Crystal & System & Functional & Remark & Result \\
\hline
gas-phase dissociative ionization e⁻ + Mg(EtCp)(NH2) → Mg(EtCp) + NH2⁺ + 2 e⁻ & - & ωB97M-V//ωB97X-D3(BJ) & not checked against measurements & thermochemical threshold energy at 0 K 14.79 eV \\
aqueous conversion of [Sc(C6H4O2)(H2O)4]⁺ (octahedral, singlet, ligand bound by 2 phenolic O) to [Sc(C6H5O2)(OH)(H2O)3]⁺ (octahedral, singlet, ligand bound by 1 phenolic O and 1 phenolic OH, protonated at coordinated phenolic O) & balanced by liquid water; ligand, in any protonation state: catecholate & ωB97M-V/SMD//B3LYP-D4 with no outer waters & not checked against measurements & standard Gibbs energy change at 25 °C 15.5 kJ/mol \\
bare GaAs (110) substrate & C atom (bonded to 3 H and Al; C-Al 1.95 Å) of intact adsorbed AlMe2Cl, at a coverage of 0.74/nm² & r2SCAN+rVV10 & - & bond length C-H 1.09 Å; height above the adsorbate-free surface's top heavy atom 3.4 Å \\
Y–Gd co-doped polar o-phase HfO2 (Pca2_1) with Y on 6.25% and Gd on 6.25% of cation sites, compensated by vacancies on 3.12% of O sites & stress-free, one Hf28Y2Gd2O62 SQS, homogeneous ferroelectric reversal, oxygen shifting across the cation planes via the Pbcm phase & GGA-PBEsol & not checked against measurements & switching barrier 176.8 meV per formula unit; energy of the reversed state relative to the start, with the dopants left in place 21.4 meV per formula unit; spontaneous polarization (half the charge switched along c) 69.5 μC/cm² \\
TiN(111), with a full layer of NH in the places of the next N & Si atom (in C4H13N2Si; bonded to H and 2 N, and to N of the surface) of the adsorbed product of the step N-H* + SiH(NMe2)3 → N-SiH(NMe2)2* + HNMe2, coverage 1.08 per nm² & RPBE ΔSCF on r2SCAN+rVV10 geometries & not checked against measurements; an idealized termination; the product may have lower forms; the hole is probably overscreened in this small cell & core-level Si 2p3/2 binding-energy shift (relative to Si bonded to H and 3 N in gaseous SiH(NMe2)3, after adding the adsorbate-free surface's work function) -2.25 eV \\
monoclinic hafnium oxide & F–La complex (F(O)–La(Hf)), lowest formation energy configuration for each q & HSE06 hybrid DFT & the supercell may bias an open shell's anisotropy; not checked against measurements & change in formation energy at a hydrostatic volume change of -1.5% (charge +1, Fermi level at the valence band top) 246 meV; change in formation energy at a hydrostatic volume change of +1.5% (charge +1, Fermi level at the valence band top) -289 meV; change in formation energy at -2% biaxial strain in the (001) plane (charge +1, Fermi level at the valence band top) 324 meV; change in formation energy at +2% biaxial strain in the (001) plane (charge +1, Fermi level at the valence band top) -403 meV; change in formation energy at -1% strain under uniaxial stress along [100] (charge +1, Fermi level at the valence band top) 13 meV; change in formation energy at +1% strain under uniaxial stress along [100] (charge +1, Fermi level at the valence band top) -27 meV \\
GaF3(01-12) at its fivefold site & reaction Ga(dmae)2* + F* + Hdmae(g) → Ga(dmae)3* + HF(g) (dmae = 2-dimethylaminoethoxide) at a top Ga atom (originally bonded to 5 F), lateral cell area of 2.01 nm² & HSE06-D3(BJ)//r2SCAN+rVV10 & not checked against measurements; a state may be metastable & reaction energy of the ligand's uptake 0.07 eV \\
a single Ni adatom on Ti(0001) under 3% of biaxial compression & - & transition-state theory on PBEsol & not checked against measurements; probably depends on the cell's size; the program warned about an electronic state; the clean slab's structure differs between functionals & rate per path of hopping in the easiest direction (25 °C) 1.9e+09 s⁻¹; rate per path of hopping in the easiest direction (100 °C) 8.1e+09 s⁻¹; rate per path of hopping in the easiest direction (250 °C) 4.2e+10 s⁻¹; rate per path of hopping in the easiest direction (400 °C) 1.1e+11 s⁻¹ \\
dissociation of adsorbed CF3CHO into adsorbed CF3CO and H on I-precovered Ir(111) (2.9 I atoms per nm²) & simulation cell of 1.03 nm² in the surface plane & optB88-vdW//rev-vdW-DF2 & the same calculation in rev-vdW-DF2 missed its lab check on clean surfaces' barriers; only an estimate, as no saddle converged & activation barrier from the adsorbed reactant 0.19 eV; reverse activation barrier from the separately adsorbed products 0.63 eV \\
non-crystalline In-Zn oxide of metal composition In:Zn = 1:5 & 12 non-hydroxyl O atoms (those within 4 Å of the defect) at interstitial H (charge +1; as a hydroxyl; nearest metals In at 2.5 Å, Zn at 2.5 Å, Zn at 2.6 Å, Zn at 2.8 Å and Zn at 2.8 Å) & r2SCAN meta-GGA & not checked against measurements; a learned potential made the glass; includes a lasting rearrangement of the glass; without the cell's charged background, about 0.2 eV higher per unit of positive charge & mean initial-state O 1s binding-energy shift (relative to the same atoms without the defect) 0.26 eV \\
F-43m InSb containing 2.3×10²⁰ cm⁻³ of Zn_In defects (1.56% of In sites) & periodic dopant array, charge state q = 0, cell fixed to the undoped r2SCAN+rVV10 lattice, no SOC & r2SCAN meta-GGA & the same calculation in HSE06 missed its lab check & rise of the absorption edge (undoped host with as many holes in rigid bands) 0.257 eV; optical effective mass (undoped host with as many holes in rigid bands) 0.364 m_e; unscreened plasma energy (undoped host with as many holes in rigid bands) 0.924 eV \\
Mo36Si54O10 (amorphous) & prepared by the melt-quenching technique & r2SCAN on PBEsol geometries & its elements have begun to separate, so it may depend on the cell's size; a learned potential made the glass & density of states at the Fermi level 0.40 states/(eV atom) \\
Al2O3/In0.5Ga0.5As(001) stack (cation-terminated substrate) & O atom (bonded to 2 Al at 1.74 Å and 1 In at 2.17 Å; 3.9 Å from the defect's centre; 1.3 Å into the amorphous Al2O3 from the interface) at a Ga dangling bond (backed by two As and one O) with added Cl (charge 0; 0.1 Å into the In0.5Ga0.5As from the interface) in a stack & r2SCAN ΔSCF on HSE06 geometries & atoms' shifts narrowly missed their lab check; one small model of the interface; the alloy is an ordered stand-in & core-level O 1s binding-energy shift (relative to the same atom without the defect) -0.15 eV \\
dissociation of SiCl4* into SiCl3* and Cl* on the Si-terminated C54 TiSi2(111) surface precovered with 17.6 Ti atoms/nm² & simulation cell of 1.36 nm² in the surface plane & RPBE//rev-vdW-DF2 & no saddle, as the path falls straight to the products; a reactant or product has no intact minimum; further bonds break past the saddle & energy of the proposed path's top relative to the gas-phase reactant 0.05 eV \\
monoclinic gallium oxide & Si–Ti complex (Si(Ga)–Ti(Ga)), charge +1, at a 4-fold site of Ga and a 6-fold site of Ga, Cs symmetry, local vibrational mode: the 3rd highest of 4 & RPBE at r2SCAN's lattice & its lab check passed, but had no case like this & harmonic wavenumber 845 cm-1 \\
interstitially incorporated Nb in amorphous Ti42Si8N50 & geometry-optimized from the largest cavities, site average & RPBE on r2SCAN geometries & not checked against measurements; a learned potential made the glass & solution energy (against bulk Nb) -0.08 eV \\